Simulation summary

Within optB88-vdW//r2SCAN+rVV10, the reaction O-H* + Hf(OiPr)4 → O-Hf(OiPr)3* + iPrOH (Hf(OiPr)4 = tetraisopropoxohafnium) at a full inhibitor layer of aniline (bound by aniline + OH* → C6H6N* + H2O; 4.2 per nm²) on amorphous HfO2 with 6.7×10¹⁴ OH/cm² (A = 1.19 nm² per cell) (remark: not checked against measurements; a surface atom is drawn up, over an unknown barrier; an unconfirmed saddle; crowded by its periodic images; one patch of a glass that a learned potential made) is found to have an activation barrier from the adsorbed state of 1.56 eV.

Within transition-state theory on rev-vdW-DF2//r2SCAN+rVV10, the reaction Hf(NMe2)4 → C8H23HfN4* + H* (by C-H scission; Hf(NMe2)4 = tetrakis(dimethylamido)hafnium) at a full inhibitor layer of butyltrihydroxysilane (bound by Si(nBu)(OH)3 → SiC4H11O3* + ½ H2; 5.1 per nm²), less one molecule per cell, on clean Ru(0001) (in-plane cell area 1.57 nm², pressure of the gas 10 Pa) (remark: not checked against measurements; from a constrained structure, not a true saddle; the final products' energy is unknown; the reference layer relaxed to a lower form; with estimated vibrations) is found to have a base-10 logarithm of the per-site net rate in s⁻¹ at 150 °C, assuming no competing reactions of -32.8, a base-10 logarithm of the per-site net rate in s⁻¹ at 250 °C, assuming no competing reactions of -27.8 and a base-10 logarithm of the per-site net rate in s⁻¹ at 350 °C, assuming no competing reactions of -24.4.

The reaction [C6H6N]* + Hf(MeCp)2Me2 → Me* + [C6H6N]Hf(MeCp)2Me (Hf(MeCp)2Me2 = dimethylbis(methylcyclopentadienyl)hafnium) at a full inhibitor layer of aniline (bound by aniline → C6H6N* + ½ H2; 5.4 per nm²), less one molecule per cell, on clean Cu(111) (in-plane cell area 1.48 nm², pressure of the gas 10 Pa) was studied in transition-state theory on r2SCAN+rVV10 (remark: not checked against measurements; a higher saddle may lie on the way; a lower path may exist; a surface atom is drawn up, over an unknown barrier; an inhibitor lifts off the surface, over an unknown barrier; an unconfirmed saddle; with estimated vibrations), where its base-10 logarithm of the per-site net rate in s⁻¹ at 150 °C, assuming no competing reactions equals -26.9, its base-10 logarithm of the per-site net rate in s⁻¹ at 250 °C, assuming no competing reactions equals -22.2 and its base-10 logarithm of the per-site net rate in s⁻¹ at 350 °C, assuming no competing reactions equals -19.0.

The reaction MoOCl4 → MoOCl3* + Cl* at a full inhibitor layer of butanethiol (bound by BuSH → C4H9S* + ½ H2; 6.1 per nm²) on clean W(110) (in-plane cell area 1.48 nm², pressure of the gas 10 Pa) was studied in transition-state theory on rev-vdW-DF2//r2SCAN+rVV10 (remark: not checked against measurements; each molecule is taken to wait as the bound ion; from a constrained structure, not a true saddle; the inhibitors move aside, over an unknown barrier; the top may be a constrained point on the way into the layer; with estimated vibrations), where its lg(k_rev/s⁻¹), T = 400 °C equals 0.6.

Within transition-state theory on r2SCAN+rVV10, the reaction Ru(chd)(CO)2* + H2 → Ru(chd)(CO)2(H2) (which leaves the surface) on TiN(111), with a full layer of O in the places of the next N, and H on one O in three, carrying the product of Ru(chd)(CO)3 → Ru(chd)(CO)2* + CO (in-plane cell area 0.93 nm², pressure of the gas 10 Pa) (remark: not checked against measurements) is found to have a log10 of the first-order rate constant for desorption of the gaseous product in s⁻¹ at 250 °C of 11.0 and a log10 of the reactive uptake coefficient at 250 °C of -6.4.

The reaction MoF6 → MoF4* + F* + F* at a full inhibitor layer of butanal (bound by butanal → C4H7O* + ½ H2; 5.9 per nm²), less one molecule per cell, on bare Mo(110) (1.54 nm² cell, gas at 10 Pa) was studied in transition-state theory on optB88-vdW//r2SCAN+rVV10 (remark: not checked against measurements; from a constrained structure, not a true saddle; the adsorbed precursor is ionized, so this holds only at about one per cell; the inhibitors move aside, over an unknown barrier; the rate leaves out the wait in a deeper state, so may be far too fast; the top may be a constrained point on the way into the layer; with estimated vibrations), where its base-10 logarithm of the per-site net rate in s⁻¹ at 250 °C, assuming no competing reactions equals 4.2, its base-10 logarithm of the per-site net rate in s⁻¹ at 400 °C, assuming no competing reactions equals 4.1 and its base-10 logarithm of the per-site net rate in s⁻¹ at 550 °C, assuming no competing reactions equals 3.7.

Within transition-state theory on optB88-vdW//r2SCAN+rVV10, the reaction [C7H17NO2Si]H* + Ru(EtCp)2 → [C7H17NO2Si]Ru(EtCp)* + EtCpH (Ru(EtCp)2 = bis(ethylcyclopentadienyl)ruthenium) at a full inhibitor layer of (3-aminopropyl)triethoxysilane (bound by APTES + H* → SiC7H18NO2* + C2H6O; 0.7 per nm²) on methylated amorphous SiO2 (a model of SiOCH), with 2.8 Si-CH3 and 1.4 OH per nm² (1.45 nm² cell, gas at 10 Pa) (remark: not checked against measurements; an unconfirmed saddle; one patch of a glass that a learned potential made; the slab may have a lower form; with estimated vibrations) is found to have an Arrhenius activation energy at 250 °C, relative to the adsorbed state of 2.01 eV, a log10 of the forward rate constant from the adsorbed state (s⁻¹) at 250 °C of -6.2, a lg(k_rev/s⁻¹), T = 250 °C of 12.9 and a log10 of the reactive uptake coefficient at 250 °C of -18.0.

The reaction Hf(NMe2)4 → C8H23HfN4* + H* (by C-H scission; Hf(NMe2)4 = tetrakis(dimethylamido)hafnium) at a full inhibitor layer of ethanol (bound by EtOH → C2H5O* + H*; 5.1 per nm²), less one molecule per cell, on bare TiSi2(001) in the C54 phase (A = 1.57 nm² per cell) was studied in r2SCAN+rVV10 (remark: not checked against measurements; a lower path may exist; the inhibitors move aside, over an unknown barrier; the slab has a lower form), where its energy of the transition state with respect to the separated reactants equals 0.93 eV, its activation barrier from the adsorbed state equals 1.75 eV and its change in transition-state energy due to the inhibitor (inhibited − uninhibited, most favorable site on each) equals 3.38 eV.

Within HSE06-D3(BJ)//r2SCAN+rVV10, the reaction O-[C8H11O2Si]* + MoO2Cl2 → O-MoOCl2(O[C8H11O2Si])* at a full inhibitor layer of trimethoxy(phenyl)silane (bound by SiPh(OMe)3 + H* → SiC8H11O2* + CH4O; 1.8 per nm²) on amorphous Al2O3 with 7.2 OH per nm² (1.11 nm² cell) (remark: not checked against measurements; one patch of a glass that a learned potential made; the slab has a lower form) is found to have a reaction energy before product desorption, relative to the separated reactants of -1.13 eV.

The reaction C2H3O2* + H2 → AcOH + H* at a full inhibitor layer of acetic acid (bound by AcOH + OH* → C2H3O2* + H2O; 3.4 per nm²) on amorphous WO3 with 4.1 OH per nm² (a model of tungsten's native oxide) (1.46 nm² cell) was studied in ωB97M-V//r2SCAN+rVV10 (remark: r2SCAN+rVV10 missed its lab check on layers' densities and losses; from a constrained structure, not a true saddle; one patch of a glass that a learned potential made; the reference surface relaxed to a lower form), where its activation barrier from the adsorbed state equals 1.20 eV and its energy of the transition state with respect to the separated reactants equals 1.07 eV.

The reaction [C4H9S]* + MoCl5 → Cl* + [C4H9S]MoCl4 at a full inhibitor layer of butanethiol (bound by BuSH + NH2* → C4H9S* + NH3; 3.4 per nm²), less one molecule per cell, on Si(100)-2×1 fully covered by H–Si–Si–NH2 dimers with the same orientation along the row (A = 1.18 nm² per cell) was studied in optB88-vdW//r2SCAN+rVV10 (remark: not checked against measurements), where its reaction energy before product desorption, relative to the separated reactants equals -1.55 eV and its reaction energy including product desorption, relative to the separated reactants equals -0.24 eV.

The reaction O-H* + Ru(tmm)(CO)3 → O-Ru(CO)3(tmm·H)* (Ru(tmm)(CO)3 = tricarbonyl(trimethylenemethane)ruthenium) at a full inhibitor layer of (dimethylamino)trimethylsilane (bound by SiMe3(NMe2) + H* → SiC3H9* + C2H7N; 2.8 per nm²) on wurtzite CoO(0001) with 5.7 bridging OH per nm² (a model of native cobalt oxide) (A = 1.40 nm² per cell) was studied in r2SCAN+rVV10 (remark: not checked against measurements; from a constrained structure, not a true saddle), where its energy of the transition state with respect to the separated reactants equals 4.22 eV, its activation barrier from the adsorbed state equals 4.60 eV and its change in transition-state energy due to the inhibitor (inhibited − uninhibited, most favorable site on each) equals 4.02 eV.

Within rev-vdW-DF2//r2SCAN+rVV10, the reaction Si-H* + Hf(NMe2)4 → Si-NMe2* + HfH(NMe2)3 (Hf(NMe2)4 = tetrakis(dimethylamido)hafnium) on β-Si3N4(0001) with 6.0 Si-H and 6.0 NH per nm² (1.50 nm² cell) (remark: not checked against measurements) is found to have a reaction energy before product desorption, relative to the separated reactants of 0.16 eV, a reaction energy including product desorption, relative to the separated reactants of 0.35 eV and an energy required to desorb the gaseous product of 0.19 eV.

Bis(cyclopentadienyl)dihydridomolybdenum adsorbed on amorphous Ta2O5 with 4.7×10¹⁴ OH/cm² (in-plane cell area 1.27 nm², pressure of the gas 10 Pa) was studied in transition-state theory on r2SCAN+rVV10 (remark: not checked against measurements; one patch of a glass that a learned potential made; the slab has a lower form), where its log10 θeq of the intact molecule at 250 °C, neglecting reactions equals -1.8.

Within optB88-vdW//r2SCAN+rVV10, the reaction MoCl5 → MoCl4* + Cl* on bare cubic TaN(100), distorted (A = 1.54 nm² per cell) (remark: not checked against measurements; a structure isn't fully relaxed; its electronic state is in doubt; the ideal slab's distortion is peculiar to this cell) is found to have a reaction energy before product desorption, relative to the separated reactants of -7.77 eV.

The reaction Hf(NMe2)4 → Hf(NMe2)3* + NMe2* (Hf(NMe2)4 = tetrakis(dimethylamido)hafnium) at a full inhibitor layer of pyridine (bound by pyridine → C5H4N* + H*; 2.0 per nm²) on amorphous MoO3 with 4.1 OH per nm² (a model of molybdenum's native oxide) (1.46 nm² cell) was studied in r2SCAN+rVV10 (remark: not checked against measurements; a surface atom is drawn up, over an unknown barrier; from a constrained structure, not a true saddle; its electronic state is in doubt; one patch of a glass that a learned potential made), where its energy of the transition state with respect to the separated reactants equals -0.95 eV, its activation barrier from the adsorbed state equals 0.09 eV and its change in transition-state energy due to the inhibitor (inhibited − uninhibited, most favorable site on each) equals 0.31 eV.

Within transition-state theory on rev-vdW-DF2//r2SCAN+rVV10, the reaction Si-H* + MoCl5 → Si-Cl* + MoHCl4 on H-terminated Si0.5Ge0.5(100)-(2×1) (one H per dimer atom) (in-plane cell area 1.22 nm², pressure of the gas 10 Pa) (remark: this method missed its lab check on sticking probabilities; one random arrangement of the alloy; the saddle may be that of another motion; with estimated vibrations) is found to have a log10 of the forward rate constant from the adsorbed state (s⁻¹) at 250 °C of 6.6.

The reaction O-H* + Zr(NMe2)4 → O-Zr(NMe2)3* + HNMe2 (Zr(NMe2)4 = tetrakis(dimethylamido)zirconium) at a full inhibitor layer of butanethiol (bound by BuSH + OH* → C4H9S* + H2O; 3.0 per nm²) on hydroxylated m-ZrO2(-111) surface (4.5 bridging OH/nm²) (A = 1.33 nm² per cell) was studied in r2SCAN+rVV10 (remark: an unconfirmed saddle; other bonds change too), where its r‡(H–N) for the reacting atoms equals 1.33 Å, its r‡(Zr–O) for the reacting atoms equals 2.96 Å, its r‡(O–H) for the reacting atoms equals 1.14 Å and its r‡(Zr–N) for the reacting atoms equals 2.16 Å.